Calculated properties

The (110) surface of NbMo2 (space group I4/mmm) (13.4 Å film) was studied in BLYP, where its work function Φ equals 3.68 eV.
A (110) film of MgIr8 (about 12 Å thick ({100} on the underlying cubic axes)) was studied in DFT-HSE06, where its calculated band-gap energy equals 0.00 eV.
Within MVS, the (100) surface of LiRaAgAs2 (space group I-4m2) (6.9 Å film) is found to have a DOS within ~0.2 eV of E_F of 0.204 states/eV per atom.
Si substituting for In (site 3 of 3) in In3Ga3P2Sb4 (space group Cm) (1 in 9) was studied in DFT-HSE06, where its DOS within ~0.4 eV of E_F equals 0.103 states/eV per atom.
Within rVV10, a substitutional Se dopant (Se(I)) (site 3 of 4) in I (space group C2) (1-in-24 replacement) is found to have a ΔE_sub of 0.88 eV.
the (110) CoNi4 surface (space group I4/m) (film thickness 3.9 Å) was studied in MEAM (force field), where its E_surf equals 2.18 J m-2.
The (110) surface of Fe4Ir (space group I4/m) (13.7 Å film) was studied in PBEsol+DMFT, where its largest persistent d-electron local moment in the paramagnet equals 2.715 μB and its instantaneous d-shell moment (maximum over sites) equals 2.882 μB.
the (100) Ag5Cu3 surface (space group I4mm) (film thickness 5.9 Å) was studied in WC (remark: doubtful: it includes the strain energy of another functional's geometry), where its E_surf equals 1.42 J m-2.
Within DFT-PBEsol, the (10-10) La2Sc surface (space group R32) (film thickness 7.1 Å) is found to have a DOS within ~0.2 eV of E_F of 1.695 states/eV per atom.
Within optB88-vdW, a (001) film of Rh2B (≈8 Å thick, Rh → Au substitution at the outermost Rh sites) is found to have a DOS within ~0.2 eV of E_F of 0.521 states/eV per atom.
Within DFT-PBEsol, Au2Ag3Pd5Sn2 (space group Cm) is found to have a heat of formation of -0.21 eV/atom.
the (100) YPd7Si2 surface (space group I4/mmm) (film thickness 4.0 Å) was studied in DFT-r2SCAN, where its average nearest-neighbour interatomic distance equals 2.469 Å, its film thickness measured between the outermost atomic centers equals 2.465 Å and its shortest nearest-neighbor distance equals 2.387 Å.
Within HSE12s, Ti5Ru4Ga (space group P4/mmm) is found to have a DOS within ~0.4 eV of E_F of 0.345 states/eV per atom.
Within DFT-r2SCAN, the (010) KSr2RuO5 surface (space group Immm) (film thickness 9.1 Å) (remark: not the ground state) is found to have a DOS within ~0.2 eV of E_F of 0.199 states/eV per atom, a spin polarization near the Fermi level of 34.28 % and a largest local spin magnetic moment μ_spin of 1.547 μB.
Within PBEsol+DMFT, Cl substituting for O (site 3 of 5) in ZnMoO4 (space group C2/m) (1 in 16) is found to have a largest persistent d-electron local moment in the paramagnet of 0.874 μB and an instantaneous d-shell moment (maximum over sites) of 1.664 μB.
Within SCAN, a neutral Zn-on-Sn antisite (Zn(Sn)) in BeZnSn2As4 (space group I-42m) (32-atom supercell, elemental reference states) (remark: doubtful: it includes the strain energy of another functional's geometry) is found to have a defect formation enthalpy ΔH_f of 1.08 eV.
A sheet of ZrSe2I2 was studied in DFT-PBEsol, where its calculated largest spacing between adjacent energy levels near the Fermi level equals 1.324 eV and its calculated electronic gap between occupied and empty levels equals 1.324 eV.
A (010) film of Ca2VO4 (about 14 Å thick (on the ordered crystal's own axes), with Mg for the outermost Ca) was studied in DFT-r2SCAN, where its ionization potential equals 4.47 eV.
A neutral Pt-on-Ag antisite (Pt(Ag)) in Pt7Ag (space group Fm-3m) (supercell of 32 atoms) was studied in DFT-HSE06, where its DOS within ~0.4 eV of E_F equals 1.032 states/eV per atom.
WSi2C3 (space group Imm2) was studied in DFT-r2SCAN, where its volume per atom equals 11.2 Å^3/atom.
Within DFT-HSE06, P substituting for Sb in LaZnSbS (space group R-3m) (1 in 8) is found to have a calculated largest spacing between adjacent energy levels near the Fermi level of 0.365 eV and a calculated electronic gap between occupied and empty levels of 0.365 eV.
Within DFT-HSE06, the (110) surface of CdSbO2Cl (space group P21/m) (9.9 Å film) is found to have an average nearest-neighbour interatomic distance of 2.159 Å, a film thickness measured between the outermost atomic centers of 9.070 Å and a shortest nearest-neighbor distance of 1.951 Å.
P on the Se site (P(Se)) (site 5 of 6) in Cd2Zn2Se3Te (space group Pm) (1-in-12 replacement) was studied in DFT-HSE06 (remark: doubtful: a missing or small moment may come from starting with too little spin, or none), where its calculated largest spacing between adjacent energy levels near the Fermi level equals 1.121 eV, its total spin moment per cell equals 0.000 μB and its largest local spin magnetic moment μ_spin equals 0.000 μB.
Within r2SCAN-L, SrCa3Zn2 (space group P4/mmm) (remark: doubtful: it includes the strain energy of another functional's geometry) is found to have a heat of formation of -0.15 eV/atom.
Pt on the Ir site (Pt(Ir)) in Sr2Ca6Ir (space group Fm-3m) (1-in-4 replacement) was studied in TM, where its DOS within ~0.4 eV of E_F equals 0.931 states/eV per atom.
ZrRuAl (space group Cmcm) was studied in PET-MAD-S 1.6 (machine-learned potential) (remark: without LO-TO splitting), where its ω_max(Γ) equals 395 cm^-1.
Within HISS, the (10-10) surface of Sc6ZnTe2 (space group P-62m) (20.0 Å film) is found to have a calculated band-gap energy of 0.00 eV.
Within DFT-PBEsol, a neutral Ni vacancy defect (v(Ni)) (site 3 of 3) in Fe2CoNi5 (space group Pbam) (supercell of 32 atoms) is found to have a DOS within ~0.4 eV of E_F of 0.833 states/eV per atom, a spin polarization near the Fermi level of -49.04 %, a total spin moment per cell of 40.25 μB and a largest local spin magnetic moment μ_spin of 2.843 μB.
Pt on the Pd site (Pt(Pd)) (next to 2 Cu, 3 In and 7 Pd) in Pd4CuIn (space group C2/m) (1-in-24 replacement) was studied in BEEF-vdW, where its DOS within ~0.4 eV of E_F equals 0.529 states/eV per atom.
Within DFT-r2SCAN, Ir substituting for Si in B20 NiSi (space group P213) (1 in 16) is found to have an a of 4.484 Å, a mean dopant–neighbour distance over the 7 closest atoms of 2.548 Å and a lattice volume change on a per-atom basis of 1.280 %.
Within DFT-HSE06, Tl on the Cd site (Tl(Cd)) (next to 1 Se and 3 Te) in CdHgSeTe (space group P2) (1-in-6 replacement) is found to have a calculated largest spacing between adjacent energy levels near the Fermi level of 0.203 eV and a calculated electronic gap between occupied and empty levels of 0.000 eV.
ScRhNiSi3 (space group C2/m) was studied in vdW-DF-cx, where its DOS within ~0.4 eV of E_F equals 0.377 states/eV per atom.